amorphous multicomponent oxide with In, Ga and Zn cations in a mole ratio of 3:2:1, O atom (bonded to 2 In and 1 Ga at 1.89 to 2.18 Å), sample 1, generated by quenching, no defect introduced / r2SCAN with semicore states (remark: such values missed their lab check; a learned potential made the glass) / nuclear quadrupole coupling constant C_Q of ¹⁷O: -2.89 MHz
amorphous multicomponent oxide with In, Ga and Zn cations in a mole ratio of 1:2:1, O atom (bonded to 2 Ga and 2 Zn; 2.86 Å from the defect) at an O vacancy holding two H (charge +2; as one H on metal and a hydroxyl; the missing O was bonded to 1 In, 2 Ga and 1 Zn; nearest metals Ga at 1.7 Å, Ga at 2.2 Å, In at 2.4 Å, Zn at 2.5 Å and Zn at 3.6 Å) / r2SCAN meta-GGA (remark: such values missed their lab check; a learned potential made the glass) / nuclear quadrupole coupling constant C_Q of ¹⁷O: 3.47 MHz / η$_{Q}$: 0.75
amorphous multicomponent oxide with In, Ga and Zn cations in a mole ratio of 2:1:1, O atom (bonded to 1 In, 1 Ga and 1 Zn at 1.86 to 2.18 Å), sample 1, generated by quenching, no defect introduced / r2SCAN meta-GGA (remark: such values missed their lab check; a learned potential made the glass) / nuclear quadrupole coupling constant C_Q of ¹⁷O: 4.66 MHz / η$_{Q}$: 0.77
amorphous InGaZnO4 of low density (5.24 g/cm³), O atom (bonded to 3 In and 1 Zn at 1.94 to 2.44 Å), defect-free, quenched sample 4 / HSE06 on r2SCAN geometries (remark: such values missed their lab check; a learned potential made the glass; the sign means little, as η is near 1) / nuclear quadrupole coupling constant C_Q of ¹⁷O: -2.38 MHz
amorphous In-Ga-Zn oxide (In:Ga:Zn = 3:1:2), O atom (bonded to 2 In and 1 Zn at 1.92 to 2.13 Å), defect-free, quenched sample 2 / LAK on r2SCAN geometries (remark: such values missed their lab check; a learned potential made the glass; the sign means little, as η is near 1) / nuclear quadrupole coupling constant C_Q of ¹⁷O: 4.96 MHz
amorphous In-Ga-Zn oxide (In:Ga:Zn = 1:3:2), O atom (bonded to 1 Ga and 2 Zn; 2.00 Å from the defect) at interstitial H (charge +1; as a hydroxyl; nearest metals Ga at 2.5 Å, In at 2.6 Å, Zn at 2.7 Å, Ga at 2.9 Å and Ga at 3.3 Å) / HSE06 on r2SCAN geometries (remark: such values missed their lab check; a learned potential made the glass) / nuclear quadrupole coupling constant C_Q of ¹⁷O: 3.40 MHz
amorphous multicomponent oxide with In, Ga and Zn cations in a mole ratio of 2:1:2, O atom (bonded to 2 In and 2 Zn at 2.07 to 2.10 Å), sample 2, generated by quenching, no defect introduced / r2SCAN with semicore states (remark: such values missed their lab check; a learned potential made the glass) / nuclear quadrupole coupling constant C_Q of ¹⁷O: -1.91 MHz
amorphous In-Ga-Zn oxide (In:Ga:Zn = 2:3:1), O atom (bonded to 1 In and 2 Ga; 2.77 Å from the defect) at interstitial H (charge -1; as a hydroxyl; nearest metals Ga at 2.3 Å, Ga at 2.4 Å, Ga at 2.5 Å, In at 2.5 Å and In at 2.8 Å) / HSE06 on r2SCAN geometries (remark: such values missed their lab check; a learned potential made the glass; it may ionize in a larger cell; metals trap two of the electrons, and in HSE06 such forms are almost never as stable as charge +1) / nuclear quadrupole coupling constant C_Q of ¹⁷O: 4.96 MHz
amorphous multicomponent oxide with In, Ga and Zn cations in a mole ratio of 5:1:6, O atom (bonded to 2 In, 1 Ga and 1 Zn at 1.89 to 2.28 Å), sample 3, generated by quenching, no defect introduced / HSE06 on r2SCAN geometries (remark: such values missed their lab check; a learned potential made the glass) / nuclear quadrupole coupling constant C_Q of ¹⁷O: 3.11 MHz
amorphous multicomponent oxide with In, Ga and Zn cations in a mole ratio of 4:2:3, O atom (bonded to 1 In, 1 Ga and 1 Zn at 1.82 to 2.11 Å), sample 6, generated by quenching, no defect introduced / LAK on r2SCAN geometries (remark: such values missed their lab check; a learned potential made the glass) / nuclear quadrupole coupling constant C_Q of ¹⁷O: 4.12 MHz
amorphous indium gallium oxide with an atomic In:Ga ratio of 1:1, O atom (bonded to 2 In and 1 Ga; 2.66 Å from the defect) at an O vacancy holding two H (charge +2; as one H on metal and a hydroxyl; the missing O was bonded to 1 In and 2 Ga; nearest metals In at 2.0 Å, Ga at 2.2 Å, Ga at 2.2 Å, Ga at 3.2 Å and In at 3.3 Å) / HSE06 on r2SCAN geometries (remark: such values missed their lab check; a learned potential made the glass; the structure isn't a minimum in HSE06) / nuclear quadrupole coupling constant C_Q of ¹⁷O: 5.63 MHz
amorphous In-Zn oxide (In:Zn = 1:5), O atom (bonded to 2 In and 2 Zn at 2.02 to 2.26 Å), defect-free, quenched sample 2 / LAK on r2SCAN geometries (remark: such values missed their lab check; a learned potential made the glass) / nuclear quadrupole coupling constant C_Q of ¹⁷O: 3.03 MHz
amorphous In-Ga-Zn oxide (In:Ga:Zn = 1:4:1), O atom (bonded to 2 Ga and 1 Zn; 3.60 Å from the defect) at an O vacancy (charge 0; the missing O was bonded to 1 In and 1 Ga; nearest metals Ga at 1.6 Å, In at 1.7 Å, Ga at 2.8 Å, Zn at 3.0 Å and Ga at 3.7 Å) / HSE06 on r2SCAN geometries (remark: such values missed their lab check; a learned potential made the glass) / nuclear quadrupole coupling constant C_Q of ¹⁷O: -3.90 MHz
amorphous multicomponent oxide with In, Ga and Zn cations in a mole ratio of 1:1:4, O atom (bonded to 1 Ga and 2 Zn; 3.66 Å from the defect) at an O vacancy holding one H (charge +1; as H on metal; the missing O was bonded to 1 Ga and 2 Zn; nearest metals Zn at 1.9 Å, Ga at 1.9 Å, Zn at 2.3 Å, Zn at 3.5 Å and In at 3.6 Å) / HSE06 on r2SCAN geometries (remark: such values missed their lab check; a learned potential made the glass) / nuclear quadrupole coupling constant C_Q of ¹⁷O: 4.25 MHz
amorphous multicomponent oxide with In, Ga and Zn cations in a mole ratio of 4:1:1, O atom (bonded to 2 In and 1 Ga; 2.55 Å from the defect) at interstitial H (charge -1; as H on metal; nearest metals In at 1.9 Å, Zn at 2.0 Å, In at 2.0 Å, Ga at 3.2 Å and In at 3.5 Å) / LAK on r2SCAN geometries (remark: such values missed their lab check; a learned potential made the glass; usually not the lowest form at this charge) / nuclear quadrupole coupling constant C_Q of ¹⁷O: 4.20 MHz
amorphous multicomponent oxide with In, Ga and Zn cations in a mole ratio of 1:1:2, O atom (bonded to 2 In and 1 Ga; 3.98 Å from the defect) at an O vacancy holding two H (charge +2; as one H on metal and a hydroxyl; the missing O was bonded to 1 In and 3 Zn; nearest metals Zn at 2.0 Å, Zn at 2.0 Å, In at 2.1 Å, Zn at 2.4 Å and Zn at 3.6 Å) / r2SCAN meta-GGA (remark: such values missed their lab check; a learned potential made the glass) / nuclear quadrupole coupling constant C_Q of ¹⁷O: 4.90 MHz / η$_{Q}$: 0.80
amorphous indium zinc oxide with an atomic In:Zn ratio of 1:2, O atom (bonded to 2 In and 2 Zn; 2.90 Å from the defect) at an O vacancy (charge 0; the missing O was bonded to 2 In and 2 Zn; nearest metals In at 2.0 Å, Zn at 2.0 Å, Zn at 2.1 Å, In at 2.4 Å and Zn at 3.4 Å) / r2SCAN meta-GGA (remark: such values missed their lab check; a learned potential made the glass; it may ionize in a larger cell) / nuclear quadrupole coupling constant C_Q of ¹⁷O: 3.64 MHz / η$_{Q}$: 0.74
amorphous indium zinc oxide with an atomic In:Zn ratio of 2:1, O atom (bonded to 3 In and 1 Zn at 1.91 to 2.34 Å), sample 1, generated by quenching, no defect introduced / HSE06 on r2SCAN geometries (remark: such values missed their lab check; a learned potential made the glass) / nuclear quadrupole coupling constant C_Q of ¹⁷O: 1.74 MHz
amorphous indium zinc oxide with an atomic In:Zn ratio of 5:1, O atom (bonded to 3 In; 2.87 Å from the defect) at an O vacancy holding two H (charge +2; as one H on metal and a hydroxyl; the missing O was bonded to 4 In and 1 Zn; nearest metals Zn at 2.0 Å, In at 2.3 Å, In at 2.6 Å, In at 2.7 Å and In at 2.8 Å) / r2SCAN meta-GGA (remark: such values missed their lab check; a learned potential made the glass) / nuclear quadrupole coupling constant C_Q of ¹⁷O: 5.19 MHz / η$_{Q}$: 0.23
amorphous Ga-Zn oxide (Ga:Zn = 2:1), O atom (bonded to 3 Ga; 3.43 Å from the defect) at interstitial H (charge -1; as a hydroxyl; nearest metals Ga at 2.5 Å, Ga at 2.5 Å, Zn at 2.6 Å, Zn at 2.7 Å and Ga at 3.1 Å) / r2SCAN meta-GGA (remark: such values missed their lab check; a learned potential made the glass; metals trap two of the electrons, and in HSE06 such forms are almost never as stable as charge +1; includes a lasting rearrangement of the glass) / nuclear quadrupole coupling constant C_Q of ¹⁷O: 5.05 MHz / η$_{Q}$: 0.26
amorphous multicomponent oxide with In, Ga and Zn cations in a mole ratio of 10:1:1, O atom (bonded to 3 In and 1 Zn; 2.75 Å from the defect) at an O vacancy holding one H (charge +1; as H on metal; the missing O was bonded to 3 In and 1 Zn; nearest metals In at 2.1 Å, In at 2.2 Å, Zn at 2.4 Å, In at 2.8 Å and In at 3.4 Å) / LAK on r2SCAN geometries (remark: such values missed their lab check; a learned potential made the glass) / nuclear quadrupole coupling constant C_Q of ¹⁷O: 1.58 MHz
amorphous indium gallium oxide with an atomic In:Ga ratio of 1:2, O atom (bonded to 1 In and 2 Ga; to 3 Ga without the defect; 3.78 Å from the defect) at an O vacancy (charge 0; the missing O was bonded to 4 Ga; nearest metals Ga at 1.8 Å, Ga at 2.1 Å, Ga at 2.3 Å, Ga at 2.3 Å and Ga at 3.2 Å) / r2SCAN meta-GGA (remark: such values missed their lab check; a learned potential made the glass) / nuclear quadrupole coupling constant C_Q of ¹⁷O: 5.95 MHz / η$_{Q}$: 0.19
amorphous gallium zinc oxide with an atomic Ga:Zn ratio of 5:1, O atom (bonded to 2 Ga and 1 Zn; 3.28 Å from the defect) at an O vacancy (charge +2; the missing O was bonded to 3 Ga; nearest metals Ga at 2.3 Å, Ga at 2.3 Å, Ga at 2.6 Å, Ga at 2.8 Å and Ga at 3.5 Å) / r2SCAN meta-GGA (remark: such values missed their lab check; a learned potential made the glass) / nuclear quadrupole coupling constant C_Q of ¹⁷O: 4.90 MHz / η$_{Q}$: 0.20
amorphous indium gallium oxide with an atomic In:Ga ratio of 1:5, O atom (neighbours Ga at 1.89 Å (which has 5 O), In at 2.11 Å (6 O), In at 2.14 Å (5 O); 2.81 Å from the defect) at an O vacancy holding one H (charge -1; as H on metal; the missing O was bonded to 1 In and 2 Ga; nearest metals Ga at 1.9 Å, In at 2.0 Å, Ga at 2.4 Å, Ga at 3.4 Å and Ga at 3.6 Å) / r2SCAN meta-GGA (remark: such values missed their lab check; a learned potential made the glass; metals trap two of the electrons, and in HSE06 such forms are almost never as stable as charge +1) / nuclear quadrupole coupling constant C_Q of ¹⁷O: 3.27 MHz / η$_{Q}$: 0.56